1. gas-phase reaction Si(CH3)3(OCH3) + Si(NH2)(OSiH3)3 → Si(CH3)3(NH2) + Si(OCH3)(OSiH3)3, second reactant: a molecular model of an amino group on oxide; surface modeled: silicon oxynitride: PBE0-D3(BJ)//ωB97X-D3(BJ) (remark: not checked against measurements) ΔH‡ (298 K, singlet path, vs. separated reactants) 72.1 kJ/mol
2. the gas-phase reaction Ru(hfac)2(CO)2 + H2 → RuH(hfac)(CO)2 + Hhfac, hfac: hexafluoroacetylacetonato: ωB97M(2)//ωB97M-V (remark: not checked against measurements; the saddle lies below the separated products; oxidative addition wasn't searched) one-step activation enthalpy at 298 K relative to the separated reactants 77.5 kJ/mol
3. WOF4 + HI → WOF3I + HF (gas-phase protonolysis): r2SCAN-D4//ωB97X-D3(BJ) (remark: the same calculation in ωB97M-V missed its lab check on activation energies) ΔH‡ (298 K, singlet path, vs. separated reactants) 47.3 kJ/mol
4. gas-phase reaction SiF3(OMe) → SiHF3 + HCHO: CCSD(T)//PBE0-D3(BJ) (remark: not checked against measurements) ΔH‡ (298 K), one step 345.9 kJ/mol